Simulation summary

* CaPd2Si (space group R-3m): DFT (r2SCAN) formation energy per atom -0.7 eV atom⁻¹